r2SCAN+rVV10 predicts that C2/m Ni3Sn4(001) on Pnma SrHfO3(010) has a shortest distance across the interface of 2.06 Å and an interfacial dipole of 1.50 eV.
r2SCAN+rVV10 with HSE06 band edges predicts that a NaCl(100) (Fm3̄m)/Sr₂NI(112̄0) (R3̄m) stack, coincidence cell 2 has a valence band offset (NaCl relative to Sr₂NI) of -3.60 eV and a conduction band offset (NaCl relative to Sr₂NI) of 0.286 eV.
r2SCAN+rVV10 predicts that the Pd₂Si(0001) (P6̄2m)/GeO₂(110) (P4₂/mnm) interface (remark: this method failed a lab check: work of separation) has an interfacial work of separation of 1.33 J m⁻².
r2SCAN+rVV10 with HSE06 band edges predicts that a BaF₂(111) (Fm3̄m)/Mg₄Nb₂O₉(0001) (P3̄c1) stack has a valence band offset (BaF₂ relative to Mg₄Nb₂O₉) of -2.39 eV and a conduction band offset (BaF₂ relative to Mg₄Nb₂O₉) of 1.20 eV.